Computed values

According to LDA, a perovskite BaZrO3 supercell of 8 formula units with 2 Ba replaced by Na and 1 O removed (lowest arrangement found, stress-free, space group Pmm2, pseudocubic axes a ≤ b ≤ c, single domain at 0 K and fixed strain) (remark: not checked against measurements; the field probably drives it into or near another form; the cell is polar, so this may be a frozen ferroelectric's response; its symmetry isn't settled) has an effective dielectric constant along the b axis over a ±1 MV/cm field range of 85.0, an electric-field-induced polarisation in the b direction under 1 MV/cm of 7.44 μC/cm² and a stored energy density at 1 MV/cm along the b axis of 3.63 J/cm³.

According to r2SCAN, WC (P-6m2) (WC-type structure, under a constant hydrostatic pressure of 4 GPa, in tension along [0001], other stresses relaxed, stress and strain counted from the hydrostatic state) (remark: not checked against measurements; approximate; only a few wavevectors were tested) has a true stress at the onset of the first instability (soft phonon mode) of 87.3 GPa and a nominal tensile strain at the onset of instability of 12.8 %.